Crystal; Space group; Method; Result
tetragonal Mg4AuIn3; P4/mmm; DFT-r2SCAN; "field gradient Vzz (Au) 8.36 ×10²¹ V/m²; field gradient's asymmetry (Au) 0.00; quadrupole coupling size (Au) 111 MHz; highest NQR line (Au) 55.3 MHz"
Sc6IrAg5; Cmmm; DFT-r2SCAN; "field gradient Vzz (Ir) -4.25 ×10²¹ V/m²; field gradient's asymmetry (Ir) 0.45; quadrupole coupling size (Ir) 83.9 MHz; highest NQR line (Ir) 43.4 MHz"
orthorhombic Ta3AuN; Cmcm; DFT-r2SCAN; "field gradient Vzz (Au) 32.9 ×10²¹ V/m²; field gradient's asymmetry (Au) 0.28; quadrupole coupling size (Au) 435 MHz; highest NQR line (Au) 220 MHz"
rhombohedral ordered K0.5Li0.5HgI3; R-3; r²SCAN+rVV10; field gradient Vzz (Hg) 52.0 ×10²¹ V/m²
monoclinic Y3PtGe3; C2/m; DFT-r2SCAN; "field gradient Vzz (Pt) 20.8 ×10²¹ V/m²; field gradient's asymmetry (Pt) 0.46"
hexagonal CaPtBi; P6_3mc; DFT-r2SCAN; "field gradient Vzz (Pt) 8.36 ×10²¹ V/m²; field gradient's asymmetry (Pt) 0.00"
rhombohedral AuSiP; R3m; DFT-r2SCAN; "field gradient Vzz (Au) -61.3 ×10²¹ V/m²; field gradient's asymmetry (Au) 0.00; quadrupole coupling size (Au) 811 MHz; highest NQR line (Au) 405 MHz"
monoclinic La6Ir2C; P2_1/c; DFT-r2SCAN; "field gradient Vzz (Ir) 28.3 ×10²¹ V/m²; field gradient's asymmetry (Ir) 0.14; quadrupole coupling size (Ir) 558 MHz; highest NQR line (Ir) 280 MHz"
orthorhombic SrY5Mg6; Immm; DFT-r2SCAN; "field gradient Vzz (Sr) 0.82 ×10²¹ V/m²; field gradient's asymmetry (Sr) 0.74; quadrupole coupling size (Sr) 6.05 MHz; highest NQR line (Sr) 0.962 MHz"
monoclinic AgAuO2; C2/m; r²SCAN+rVV10; "field gradient Vzz (Ag) 14.0 ×10²¹ V/m²; field gradient Vzz (Au) -9.49 ×10²¹ V/m²; field gradient's asymmetry (Au) 0.25; quadrupole coupling size (Au) 126 MHz; highest NQR line (Au) 63.4 MHz"
tetragonal Ba2PdAu4Ge3; P-4m2; DFT-r2SCAN; field gradient Vzz (Ba) 0.95 ×10²¹ V/m²
hexagonal NaBa3Ir2O9; P6_3/mmc; DFT-r2SCAN; "field gradient Vzz (Ir) -14.8 ×10²¹ V/m²; field gradient's asymmetry (Ir) 0.00"